First-principles data

Task: estimate the r2SCAN+D3(BJ) result for Ra2AsI (R-3m) (-3% uniaxial strain along [11-20]).
Answer: energy relative to the unstrained cell 4.225 meV/atom and uniaxial stress, positive in tension -0.990 GPa

Task: estimate the PBEsol result for Mg3Hg2ZnTe6 (P3m1).
Answer: computed smallest direct gap 0.244 eV